DFT results

Cs6W2O9 (Fm-3m) was studied in r2SCANh, where its ΔEf equals -2.13 eV atom⁻¹.
Within r²SCAN, AlNb2Sc2C2Br (P6_3/mmc) is found to have a ΔEf of -0.84 eV atom⁻¹.
Ca5Mn2O8 (Immm) was studied in r2SCAN+U, where its ΔEf equals -2.85 eV atom⁻¹.
Th2CoGe2 (C2/m) was studied in r²SCAN, where its ΔEf equals -0.68 eV atom⁻¹.